Computed values

Calculations on the reaction GeH2(g) → GeH2* (addition to dangling bonds; the Ge atom bridges the two sites) at the two atoms of one dimer (bare Ge and bare Ge) on clean Ge(001)-2×1 (2.56 nm² cell) with RPBE//r2SCAN+rVV10 (remark: not checked against measurements) yield an overall reaction energy, from the separated reactants to the product of -1.64 eV.
Calculations on the reaction MoOCl4 → MoOCl3* + Cl* on dehydrated a-SiO2 (1.4 free OH nm⁻², strained and exposed Si) (simulation cell cross-section 1.45 nm²) with r2SCAN+rVV10 (remark: not checked against measurements; one patch of a glass that a learned potential made; the slab has a lower form) yield a reaction energy from the separated reactants to the adsorbed products of -3.03 eV.
Calculations on the reaction [C4H9O3P]H* + Ru(EtCp)2 → [C4H9O3P]Ru(EtCp)* + EtCpH (Ru(EtCp)2 = bis(ethylcyclopentadienyl)ruthenium) at a full inhibitor layer of butylphosphonic acid (bound by BuPO3H2 + OH* → PC4H10O3* + H2O; 4.7 per nm²), less one molecule per cell, on amorphous Ta2O5 film surface with an areal OH density of 4.7/nm² (simulation cell cross-section 1.27 nm²) with ωB97M-V//r2SCAN+rVV10 (remark: not checked against measurements; one patch of a glass that a learned potential made; the reference layer relaxed to a lower form; the slab has a lower form) yield a reaction energy from the separated reactants to the adsorbed products of 0.34 eV.
With RPBE//rev-vdW-DF2, we obtain for the reaction SiHBr* → SiH* + Br* on Si-terminated hexagonal MoSi2(10-11) (remark: not checked against measurements; the surface itself rearranges) an energy of reaction with all species adsorbed separately of -0.45 eV.
With RPBE//rev-vdW-DF2, we obtain for CH3C(O)CHCHCHCH(a) → CH3C(O)CHCHCHC(a) + H(a) on the Ru(0001) facet (remark: not checked against measurements) an energy of reaction with all species adsorbed separately of -0.31 eV.
With r2SCAN+rVV10, we obtain for the reaction Si-N + CH3OH → Si-OCH3 + H-N of one molecule with one Si-N bond in hydrogenated amorphous silicon carbonitride (SiCN:H) with 39% H (modelled as Si36N22C28H54) (mean over 3 typical bonds) (remark: this method missed its lab check on reaction energies; the glass is a bond-switching model; at some sites the attacked bond doesn't fully break) a reaction energy relative to the gas-phase molecule and the pristine glass (negative = exothermic) of 0.90 eV.
With rev-vdW-DF2, we obtain for CH3C(CH2)OH(a) → CH3C(CH)OH(a) + H(a) on the Ir(211) facet (remark: not checked against measurements) an energy of reaction with all species adsorbed separately of -0.37 eV.
Calculations on the reaction SiC* → C* + Si* on Al-terminated θ-CuAl2(001) with rev-vdW-DF2 (remark: not checked against measurements) yield an energy of reaction with all species adsorbed separately of -0.41 eV.
Calculations on the reaction Al(acac)(CH3)* → Al(acac)* + CH3* on Al/Rh-terminated RhAl(110) (acac: acetylacetonate) with RPBE//rev-vdW-DF2 (remark: this method puts whole depositions too far uphill) yield an energy of reaction with all species adsorbed separately of -0.59 eV.
With HSE06-D3(BJ)//r2SCAN+rVV10, we obtain for the reaction AlMe3 → AlMe2* + Me* (AlMe3 = trimethylaluminium) at a full inhibitor layer of (dimethylamino)trimethylsilane (bound by SiMe3(NMe2) + H* → SiC3H9* + C2H7N; 2.7 per nm²), less one molecule per cell, on amorphous Al2O3 film surface with an areal OH density of 7.2/nm² (simulation cell cross-section 1.11 nm²) (remark: not checked against measurements; one patch of a glass that a learned potential made; the slab has a lower form) a reaction energy from the separated reactants to the adsorbed products of 0.07 eV.
With rev-vdW-DF2, we obtain for the reaction SiCl2* → SiCl* + Cl* on Ni/Si-terminated NiSi(111) precovered with 3.5 Cl per nm² (cell cross-section 1.16 nm^2) (remark: not checked against measurements) an energy of reaction with all species adsorbed separately of -0.57 eV.
Calculations on the etch step HCl(g) → Cl (on 2 Zn) + H (on 1 O) (HCl splitting its H-Cl bond, starting over In and O) on uncovered amorphous InGaZnO4 surface (1.16 nm^2 surface supercell) with rev-vdW-DF2//r2SCAN+rVV10 (remark: not checked against measurements; one patch of a glass that a learned potential made) yield a reaction energy ΔE_r from the isolated reactants to the product of -2.28 eV.
With RPBE//rev-vdW-DF2, we obtain for the Ti(CH3NCH2)* → Ti* + CH3NCH2* step on silicon/titanium-terminated Ti5Si3(0001) (remark: this method puts whole depositions too far uphill; its magnetic state may differ from rev-vdW-DF2's; the program warned about an electronic state) an energy of reaction with all species adsorbed separately of 0.44 eV.
Calculations on CHC* dissociation into CH* and C* on Mo(110) with RPBE//rev-vdW-DF2 (remark: not checked against measurements) yield an energy of reaction with all species adsorbed separately of 0.10 eV.
With RPBE//rev-vdW-DF2, we obtain for CH3OH* decomposition to CH2OH* + H* over Mo/N-terminated β-Mo2N(001) (remark: not checked against measurements; the program warned about an electronic state) an energy of reaction with all species adsorbed separately of 0.09 eV.
Calculations on the reaction O-H* + O-Si(SiCl3)Cl2* → (O)2Si(SiCl3)Cl* + HCl (later ligand exchange; following O-H* + Si2Cl6 → O-Si(SiCl3)Cl2* + HCl; the grafted Si is bonded to one O of the surface; SiCl3 = trichlorosilyl) on Si(100)-(2×1), OH + H on every dimer, non-alternating (all OH on the same side of the dimer row) (periodic surface cell, 1.18 nm²) with ωB97M-V//r2SCAN+rVV10 (remark: not checked against measurements; may be largely strain) yield a net reaction energy to the desorbed, separated products of 0.53 eV and an E_rxn, adsorbed final state, no desorption of 0.67 eV.